First-principles data

Calculations on orthorhombic Zr2TiSnO8 [Pmma] with HSE06 yield a formation energy of -2.96 eV per atom.
With OFR2, we obtain for Y3Au5 [P-62m] a formation energy of -0.85 eV per atom.
With r²SCAN, we obtain for monoclinic NbB3 [C2/c] a formation energy of -0.52 eV per atom.
Calculations on Ba2Sr3Ca [Amm2] with PET-OMAD-S (machine-learned potential) yield a formation energy of 0.02 eV per atom.
Calculations on Sr4Au2O [I4/mmm] with r²SCAN yield a formation energy of -1.29 eV per atom.
With PBEsol, we obtain for orthorhombic Hf2IrPd [Cmcm] a formation energy of -0.80 eV per atom.
Calculations on Cu3In [P63/mmc] with r²SCAN yield a formation energy of -0.01 eV per atom.
With PBEsol, we obtain for monoclinic Mg3ZnMo4O16 [C2] a formation energy of -2.26 eV per atom.
Calculations on YCuIn [P-62m] with PET-MAD-S 1.6 (machine-learned potential) yield a formation energy of -0.51 eV per atom.
With PBEsol, we obtain for Ba8SrCa3N4Bi4 [I4/mmm] a formation energy of -0.89 eV per atom.
Calculations on orthorhombic Ti2IrRh [Cmcm] with PBEsol yield a formation energy of -0.80 eV per atom.
With HSE06, we obtain for orthorhombic B6AlInSb6As2 [Fmm2] (remark: doubtful: it includes the strain energy of another functional's geometry) a formation energy of 0.26 eV per atom.
With r²SCAN, we obtain for trigonal KCrOsO6 [P312] (remark: not the ground state) a formation energy of -1.58 eV per atom.
Calculations on monoclinic SrSnS2 [Cm] with PBEsol yield a formation energy of -1.35 eV per atom.
With SevenNet-0 (machine-learned potential), we obtain for trigonal Sc3Pd2Ni [P-3m1] a formation energy of -0.78 eV per atom.
With PET-OMat-S (machine-learned potential), we obtain for rhombohedral Pt3Ag2 [R-3m] a formation energy of -0.04 eV per atom.